Computed values

crystal; space group; system; method; remark; result
CuO8ScW2; C2/c; -; r2SCAN meta-GGA; -; calculated min. direct gap (incl. SOC) 1.06 eV
Al4HfPd5; P4/mmm; -; r2SCAN meta-GGA; -; magnitude of the spin contribution to the hafnium magnetic moment in the presence of SOC 0.23 μ_B
As2K3O5Rb; Cm; -; HSE06 hybrid DFT; -; "calculated Eg^dir 4.62 eV; calculated band gap with SOC 4.55 eV"
ScY3Zn; Cmcm; -; r2SCAN meta-GGA; -; "elastic tensor component C44 22.9 GPa; elastic tensor component C55 35.0 GPa; elastic tensor component C66 36.8 GPa"
BiCaGaO4; Cmcm; -; r2SCAN shifted to the HSE06 gap; -; "long-wavelength limit of the optical refractive index n∞ 2.11; ε∞ 4.44; refractive index n (λ = 589 nm) 2.20; optical anisotropy Δn in the long-wavelength limit 0.123; birefringence (λ = 589 nm) 0.139; Abbe number 15"
B2GdIr3; P6/mmm; -; r2SCAN meta-GGA; -; volume 13.4 Å³/atom
LaNaO12P4; P21/c; -; r2SCAN meta-GGA; -; "number of 5d electrons per lanthanum atom in filled states 1.0; occupied La 5d band center relative to the valence band maximum -3.26 eV; number of 4f electrons per lanthanum atom in filled states 0.2; occupied La 4f band center relative to the valence band maximum -1.96 eV; number of 3p electrons per phosphorus atom in filled states 1.1; occupied P 3p band center relative to the valence band maximum -5.40 eV"
Pt4Si3SnY2; P-4m2; -; r2SCAN meta-GGA; metallic, and in good metals electrons carry most of the heat; "B/G 4.47; longitudinal sound velocity 4.27 km s⁻¹; shear-wave speed cs 1.77 km s⁻¹; mean sound speed 2.00 km s⁻¹; Debye characteristic temperature 227 K; theoretical minimum κL 0.63 W/(m·K)"
Sc5Co4Pt; P4/mmm; -; r2SCAN meta-GGA; -; ΔEf -0.51 eV per atom
GeRu5Ti4; P4/mmm; -; r2SCAN meta-GGA; -; "⟨q_Bader⟩(Ti) 1.46 e; ⟨q_Bader⟩(Ru) -1.22 e; ⟨q_Bader⟩(Ge) 0.25 e"
O9Sr2Ta5; P4/mmm; -; r2SCAN meta-GGA; metallic, and in good metals electrons carry most of the heat; "B/G 1.77; longitudinal sound velocity 6.15 km s⁻¹; shear-wave speed cs 3.49 km s⁻¹; mean sound speed 3.88 km s⁻¹; Debye characteristic temperature 493 K; theoretical minimum κL 1.3 W/(m·K)"
Se5SnY6; C2/m; -; r2SCAN+rVV10; -; "reflectivity for light of wavelength 450 nm 31 %; reflectivity for light of wavelength 550 nm 28 %; reflectivity for light of wavelength 633 nm 22 %; reflectivity for light of wavelength 650 nm 21 %"
AlSSi; R-3m; -; HSE06 hybrid DFT; -; "calculated Eg^dir 2.16 eV; calculated band gap with SOC 1.48 eV"
Sc6InP2S3; C2/m; -; r2SCAN meta-GGA; -; "nearest-neighbour bond length d(Sc–S) 2.55 Å; nearest-neighbour bond length d(Sc–P) 2.61 Å; nearest-neighbour bond length d(Sc–In) 2.80 Å"
Al2HfTi; P4/mmm; -; r2SCAN meta-GGA; -; ΔEf -0.40 eV per atom
CdTa(BF4)F6; P21/c; -; r2SCAN meta-GGA; -; calculated E_gap 6.74 eV
Au6CuGa; I4/mmm; -; r2SCAN meta-GGA; -; electronic density of states at the Fermi level N(EF) 0.25 per eV per atom
Ti2NiZn; P4/mmm; -; r2SCAN meta-GGA; -; net magnetization 0.00 μ_B/atom
Al4CuZn; I41/amd; -; r2SCAN meta-GGA; -; electronic density of states at the Fermi level N(EF) 0.25 per eV per atom
CaMg14MnO16; P4/mmm; -; r2SCAN+U; -; "nearest-neighbour bond length d(Mg–O) 2.02 Å; nearest-neighbour bond length d(Ca–O) 2.14 Å; nearest-neighbour bond length d(Mn–O) 2.14 Å"
AsGeO4Tl; P21/m; -; r2SCAN meta-GGA; -; r2SCAN band gap without spin-orbit coupling 3.45 eV
CrFeIr; P-6m2; 193Ir Mössbauer parameters; r2SCAN meta-GGA; -; iridium isomer shift referenced to metallic iridium 0.91 mm/s
Ag2F8HgSn; P2/m; -; r2SCAN meta-GGA; -; "number of 5p electrons per tin atom in filled states 0.7; occupied Sn 5p band center relative to the valence band maximum -5.66 eV; number of 2p electrons per fluorine atom in filled states 5.6; occupied F 2p band center relative to the valence band maximum -4.24 eV"
HfPtCuGa; F-43m; -; r2SCAN meta-GGA; -; "number of 5d electrons per hafnium atom in filled states 3.2; EF-referenced center of mass of the occupied Hf 5d partial DOS -3.17 eV; number of 5d electrons per platinum atom in filled states 8.9; EF-referenced center of mass of the occupied Pt 5d partial DOS -4.20 eV; number of 3d electrons per copper atom in filled states 9.7; EF-referenced center of mass of the occupied Cu 3d partial DOS -3.36 eV"